the gas-phase reaction SiH2(NMe2)2 + H2O → SiH2(NMe2)(OH) + HNMe2 was studied in PBE0-D3(BJ) (remark: not checked against measurements; the barrier from the reactants' complex may be much higher), where its activation enthalpy at 298 K (one step, from separated reactants) equals 54.5 kJ/mol and its activation entropy at 298 K and 1 bar (one step, from separated reactants) equals -161 J/(mol K).
Within PW6B95-D3(BJ)//ωB97X-D3(BJ), the vapor-phase conversion of MoF6 and BH3 into MoHF5 and BH2F by exchange of ligands (remark: not checked against measurements) is found to have an activation enthalpy at 298 K (from separated reactants, singlet path) of 18.7 kJ/mol.
the gas-phase reaction CoCp(CO)2 + SiCl(OSiH3)3 → CoCl(CO)2 + Si(OSiH3)3(cyclo[CHCHCHCHCH]) (second reactant: a molecular model of a chloride; surface modeled: silica) was studied in PW6B95-D3(BJ)//ωB97X-D3(BJ) (remark: not checked against measurements), where its activation enthalpy at 298 K (from separated reactants, triplet path) equals 118.0 kJ/mol.
Within r2SCAN-D4//PBE0-D3(BJ), the gas-phase reaction LaMe3 + NH3 → LaMe2(NH2) + CH4 (remark: not checked against measurements; the reactants first form a complex; the barrier from the reactants' complex may be much higher) is found to have an activation enthalpy at 298 K (one step, from separated reactants) of -50.9 kJ/mol.
Within PBE0-D3(BJ), the gas-phase reaction InMe2(NHiPr) → InMe2(NH2) + propene (remark: not checked against measurements) is found to have an activation enthalpy at 298 K (one step) of 258.4 kJ/mol and an activation entropy at 298 K and 1 bar (one step) of 2 J/(mol K).
the gas-phase reaction CH3F → CHF + H2 was studied in PBE0-D3(BJ)//ωB97M-V (remark: the same calculation in ωB97M-V missed its lab check on main-group barriers), where its activation enthalpy at 298 K (one step) equals 406.0 kJ/mol.
Within ωB97M-V//PBE0-D3(BJ), the gas-phase reaction Mg(OMe)2 → MgH(OMe) + HCHO (remark: not checked against measurements; the saddle lies below the separated products) is found to have an activation enthalpy at 298 K (one step) of 159.6 kJ/mol, a Gibbs energy of activation at 298 K and 1 bar (one step) of 154 kJ/mol, a Gibbs energy of activation at 500 K and 1 bar (one step) of 150 kJ/mol and a Gibbs energy of activation at 700 K and 1 bar (one step) of 144 kJ/mol.
Within ωB97M(2)//PBE0-D3(BJ), the gas-phase reaction vtms → Si(CH2)(CH3)2 + C2H4 (vtms: vinyltrimethylsilane, SiC5H12) (remark: the same calculation in ωB97M-V missed its lab check on main-group barriers) is found to have an activation enthalpy at 298 K (one step) of 361.3 kJ/mol.
the gas-phase reaction Al(tBu)3 + NH3 → Al(tBu)2(NH2) + isobutane was studied in PBE0-D3(BJ) (remark: not checked against measurements; the barrier from the reactants' complex may be much higher), where its activation enthalpy at 298 K (one step, from separated reactants) equals -4.2 kJ/mol and its activation entropy at 298 K and 1 bar (one step, from separated reactants) equals -159 J/(mol K).
the gas-phase reaction SnH3(OiPr) → SnH3(OH) + propene was studied in PBE0-D3(BJ) (remark: not checked against measurements), where its activation enthalpy at 298 K (one step) equals 243.4 kJ/mol and its activation entropy at 298 K and 1 bar (one step) equals 9 J/(mol K).
Within CCSD(T)//PBE0-D3(BJ), the gas-phase reaction BH2(NEtMe) → BH + HNEtMe (remark: not checked against measurements; the saddle lies below the separated products) is found to have an activation enthalpy at 298 K (one step) of 434.4 kJ/mol.
the gas-phase reaction VH4 + NH3 → VH3(NH2) + H2 was studied in ωB97M-V//PBE0-D3(BJ) (remark: not checked against measurements; the reactants first form a complex; the barrier from the reactants' complex may be much higher), where its activation enthalpy at 298 K (one step, from separated reactants) equals -41.6 kJ/mol, its Gibbs energy of activation at 298 K and 1 bar (one step, from separated reactants) equals 0.0 kJ/mol, its Gibbs energy of activation at 500 K and 1 bar (one step, from separated reactants) equals 29 kJ/mol and its Gibbs energy of activation at 700 K and 1 bar (one step, from separated reactants) equals 57 kJ/mol.
Within PBE0-D3(BJ), the gas-phase reaction SiCl3N(C(CH3)(NCH(CH3)2))(CH(CH3)2) → CH3CH(CH3)NC(CH3)NC(CH3)CH3 + SiHCl3 (remark: the same calculation in ωB97M-V missed its lab check on main-group barriers) is found to have an activation enthalpy at 298 K (one step) of 212.0 kJ/mol and an activation entropy at 298 K and 1 bar (one step) of -7 J/(mol K).
the gas-phase reaction YH3 + H2O → YH2(OH) + H2 was studied in r2SCAN-D4//PBE0-D3(BJ) (remark: not checked against measurements; the reactants first form a complex; the barrier from the reactants' complex may be much higher), where its activation enthalpy at 298 K (one step, from separated reactants) equals -124.9 kJ/mol.
Within r2SCAN-D4//ωB97X-D3(BJ), the vapor-phase conversion of Rh(CH2CHCH2)3 and Al(CH3)3 into Rh(CH2CHCH2)2(CH3) and Al(CH2CHCH2)(CH3)2 by exchange of ligands (remark: not checked against measurements; the saddle lies below the separated products; part of the path wasn't followed, so the barrier may be higher; a lower saddle may exist) is found to have an activation enthalpy at 298 K (from separated reactants, singlet path) of 56.4 kJ/mol.
Within r2SCAN-D4//PBE0-D3(BJ), the gas-phase reaction Ca(dmap)2 + H2O → Ca(OH)(dmap) + Hdmap (dmap: 1-dimethylamino-2-propoxo) (remark: not checked against measurements; the saddle lies below the separated products; the reactants first form a complex; the barrier from the reactants' complex may be much higher) is found to have an activation enthalpy at 298 K (one step, from separated reactants) of -103.2 kJ/mol.
Within CCSD(T)//PBE0-D3(BJ), the gas-phase reaction Hf(tBu)(NMe2)3 → HfH(NMe2)3 + Me2C=CH2 (remark: not checked against measurements) is found to have an activation enthalpy at 298 K (one step) of 144.2 kJ/mol.
the gas-phase reaction Si(nPr)(OMe)3 + HF → SiF(OMe)3 + C3H8 was studied in r2SCAN-D4//PBE0-D3(BJ) (remark: not checked against measurements; the barrier from the reactants' complex may be much higher), where its activation enthalpy at 298 K (one step, from separated reactants) equals 111.5 kJ/mol.
the gas-phase reaction HCl + cyclo[OSiH2OSiH2] → HOSiH2OSiH2Cl (second reactant: a molecular model of a siloxane ring of two Si; surface modeled: silica) was studied in PW6B95-D3(BJ)//ωB97X-D3(BJ) (remark: not checked against measurements; part of the path wasn't followed, so the barrier may be higher), where its activation enthalpy at 298 K (from separated reactants, singlet path) equals 33.9 kJ/mol.
Within r2SCAN-D4//PBE0-D3(BJ), the gas-phase reaction TiBr4 + HF → TiFBr3 + HBr (remark: not checked against measurements; the barrier from the reactants' complex may be much higher) is found to have an activation enthalpy at 298 K (one step, from separated reactants) of 19.9 kJ/mol.
the gas-phase reaction W(OtBu)6 → W(OH)(OtBu)5 + Me2C=CH2 was studied in ωB97M-V (remark: not checked against measurements), where its activation enthalpy at 298 K (one step) equals 195.5 kJ/mol, its Gibbs energy of activation at 298 K and 1 bar (one step) equals 193 kJ/mol, its Gibbs energy of activation at 500 K and 1 bar (one step) equals 193 kJ/mol, its Gibbs energy of activation at 700 K and 1 bar (one step) equals 194 kJ/mol and its activation entropy at 298 K and 1 bar (one step) equals 7 J/(mol K).
the vapor-phase conversion of NbCl5 and SiH(CH3)3 into NbHCl4 and SiCl(CH3)3 by exchange of ligands was studied in ωB97M-V//ωB97X-D3(BJ) (remark: not checked against measurements), where its activation enthalpy at 298 K (from separated reactants, singlet path) equals 37.7 kJ/mol.
Within ωB97M(2)//PBE0-D3(BJ), the gas-phase reaction Ca(OtBu)2 → Ca(OH)(OtBu) + Me2C=CH2 (remark: not checked against measurements) is found to have an activation enthalpy at 298 K (one step) of 265.9 kJ/mol.
the gas-phase reaction HfCl3(NiPr2) → HfHCl3 + iPrN=CMe2 was studied in ωB97M-V//PBE0-D3(BJ) (remark: not checked against measurements; the saddle lies below the separated products), where its activation enthalpy at 298 K (one step) equals 163.5 kJ/mol, its Gibbs energy of activation at 298 K and 1 bar (one step) equals 165 kJ/mol, its Gibbs energy of activation at 500 K and 1 bar (one step) equals 164 kJ/mol and its Gibbs energy of activation at 700 K and 1 bar (one step) equals 164 kJ/mol.